Computed values

surface reaction MoO(NH3)(OH)(ads) → MoO(NH3)(ads) + OH(ads) on Mo/N-terminated β-Mo2N(001) by r2SCAN+rVV10//rev-vdW-DF2 (remark: the same calculation in rev-vdW-DF2 missed its lab check; the top lies below the separated reactants or products) -> energy barrier for the surface reaction from the adsorbed initial state 1.05 eV
CN* → C* + N* on N-precovered Ru(0001) (5.9 N/nm²), supercell area of 1.02 nm² by optB88-vdW//rev-vdW-DF2 (remark: the same calculation in rev-vdW-DF2 missed its lab check on clean surfaces' barriers) -> energy barrier for the surface reaction from the adsorbed initial state 2.35 eV, reverse activation barrier from the separately adsorbed products 1.76 eV, ΔEa,app (covered − clean), with gas-phase reference states 1.58 eV
H elimination from cyclo[CH2CH2CH2CHCHCH]* on Mo(321) to give chd* + H*, chd: 1,3-cyclohexadiene by optB88-vdW//rev-vdW-DF2 (remark: the same calculation in rev-vdW-DF2 missed its lab check) -> energy barrier for the surface reaction from the adsorbed initial state 0.47 eV
COOH* → CO2* + H* on the Si-terminated TaSi2(10-12) surface by rev-vdW-DF2 (remark: this method missed its lab check) -> energy barrier for the surface reaction from the adsorbed initial state 0.73 eV
the reaction cyclo[CH(SiCl)CHCHCHCH]* → (Cp)* + SiCl* on Si-terminated ZrSi2(021) (axes c < a < b) by RPBE//rev-vdW-DF2 -> energy barrier for the surface reaction from the adsorbed initial state 0.26 eV
the reaction CH3O* → CH3* + O* on Si-terminated NbSi2(10-12) by r2SCAN+rVV10//rev-vdW-DF2 (remark: the same calculation in rev-vdW-DF2 missed its lab check; a structure isn't fully relaxed; the surface itself rearranges) -> energy barrier for the surface reaction from the adsorbed initial state 1.46 eV
CH3CH2CH3(ads) → CH3CH2CH2(ads) + H(ads) on hexagonal MoSi2(10-11) (Si termination) by r2SCAN+rVV10//rev-vdW-DF2 (remark: the same calculation in rev-vdW-DF2 missed its lab check) -> energy barrier for the surface reaction from the adsorbed initial state 1.46 eV, Ea,app (from the gas-phase reactant) 1.13 eV
*Ta(C2H5)Cl4 → *TaCl4 + *C2H5 on the Al-terminated (110) facet of Al3Ta by r2SCAN+rVV10//rev-vdW-DF2 (remark: the same calculation in rev-vdW-DF2 missed its lab check) -> energy barrier for the surface reaction from the adsorbed initial state 0.63 eV
cleavage of adsorbed Si2Cl6 into 2 surface-bound SiCl3 fragments on the silicon-terminated (011) surface of IrSi (unit cell with b < a < c) by RPBE//rev-vdW-DF2 (remark: only an estimate, as no saddle converged; the reactant is unbound in this method, so this means little) -> energy barrier for the surface reaction from the adsorbed initial state 1.14 eV
*CH2N → *HCN + *H on t-WSi2(112) (tetragonal phase, Si-terminated) by r2SCAN+rVV10//rev-vdW-DF2 (remark: the same calculation in rev-vdW-DF2 missed its lab check; the barrier may be too low, as DFT didn't follow the whole path) -> energy barrier for the surface reaction from the adsorbed initial state 1.43 eV
CH3C(CH2)NH2* dissociation to CH3C(CH)NH2* + H* at the (111) surface of rhodium by rev-vdW-DF2 (remark: this method missed its lab check) -> energy barrier for the surface reaction from the adsorbed initial state 0.35 eV, Ea,app (from the gas-phase reactant) -1.54 eV
CCHCHC(C)O* dissociation to CCHCHCC* + O* at the (211) surface of iridium by r2SCAN+rVV10//rev-vdW-DF2 (remark: the same calculation in rev-vdW-DF2 missed its lab check; the barrier may be far too high, as the path may not begin at the reactant's lowest pose) -> energy barrier for the surface reaction from the adsorbed initial state 1.69 eV
reaction SiN(CH3)2* → N(CH3)2* + Si* on Si-terminated MnP-type RhSi(011) (axes b < a < c) by RPBE//rev-vdW-DF2 (remark: the top lies below the separated reactants or products) -> energy barrier for the surface reaction from the adsorbed initial state -0.02 eV
Al–I bond cleavage (Al(N(CH3)2)2I* → Al(N(CH3)2)2* + I*) on the Al termination of γ-TiAl(110) by RPBE//rev-vdW-DF2 -> energy barrier for the surface reaction from the adsorbed initial state 0.21 eV, Ea,app (from the gas-phase reactant) -1.19 eV
reaction Ni(iPr-dad)2* → Ni(CH3CH(CH2)NCHCHNCH(CH3)CH3)(iPr-dad)* + H* on Ni-terminated δ-Ni2Si(100) (axes b < a < c), iPr-dad: 1,4-diisopropyl-1,4-diazabutadiene by rev-vdW-DF2 (remark: this method missed its lab check; the barrier may be too low, as DFT didn't follow the whole path) -> energy barrier for the surface reaction from the adsorbed initial state 0.95 eV, Ea,app (from the gas-phase reactant) -1.22 eV
TaN(10-11) surface reaction C2H6* → C2H5* + H* (ε phase, N-terminated slab) by r2SCAN+rVV10//rev-vdW-DF2 (remark: the same calculation in rev-vdW-DF2 missed its lab check) -> energy barrier for the surface reaction from the adsorbed initial state 0.35 eV, Ea,app (from the gas-phase reactant) -0.34 eV
*CH3CH(CH3)NCHCNCH(CH3)CH3 → *CH3CH(CH3)NCHC + *CH3CH(CH3)N on the Si-terminated (111) facet of CoSi2 by RPBE//rev-vdW-DF2 -> energy barrier for the surface reaction from the adsorbed initial state 1.20 eV
AlH(CH2CHCH2)* → Al(CH2CHCH2)* + H* on Al/Rh-terminated RhAl(110) by rev-vdW-DF2 (remark: this method missed its lab check) -> energy barrier for the surface reaction from the adsorbed initial state 0.03 eV
AlCl2F* → AlCl2* + F* on Al/Ir-terminated IrAl(110) by r2SCAN+rVV10//rev-vdW-DF2 (remark: the same calculation in rev-vdW-DF2 missed its lab check; the saddle is mainly another motion than the bond's breaking) -> energy barrier for the surface reaction from the adsorbed initial state 1.18 eV, Ea,app (from the gas-phase reactant) -1.31 eV
N2* → 2 N* on Al/Sc-terminated Al3Sc(111) by RPBE//rev-vdW-DF2 (remark: the reactant is unbound in this method, so this means little) -> energy barrier for the surface reaction from the adsorbed initial state 0.33 eV
COOH(a) → CO(a) + OH(a), CoAl(110), Al/Co termination by RPBE//rev-vdW-DF2 -> energy barrier for the surface reaction from the adsorbed initial state 0.49 eV
SiClCH2CHCH2* → CH2CHCH2* + SiCl* step on the Si-terminated PtSi(011) surface, indexed with b < a < c by rev-vdW-DF2 (remark: this method missed its lab check; the barrier may be far too high, as the path may not begin at the reactant's lowest pose) -> energy barrier for the surface reaction from the adsorbed initial state 0.63 eV
decomposition of CH3Cl* into CH3* and Cl* over Ni/Si-terminated NiSi(010) (lattice constants ordered b < a < c) by r2SCAN+rVV10//rev-vdW-DF2 (remark: the same calculation in rev-vdW-DF2 missed its lab check) -> energy barrier for the surface reaction from the adsorbed initial state 0.59 eV, Ea,app (from the gas-phase reactant) 0.14 eV
breakup of surface-bound SiI2N(CH3)2 into surface-bound SiIN(CH3)2 and I fragments on (021)-oriented, Si-terminated C49 TiSi2 (crystal axes chosen so that a < c < b) by optB88-vdW//rev-vdW-DF2 (remark: the same calculation in rev-vdW-DF2 missed its lab check) -> energy barrier for the surface reaction from the adsorbed initial state 0.18 eV